{"compound": "hexagonal InFeO₃", "system": "at p = 9 GPa", "method": "r²SCAN", "remark": "not the ground state", "wavenumber of the lowest-lying optical phonon at the Brillouin zone centre (negative if imaginary) [1/cm]": 80.10}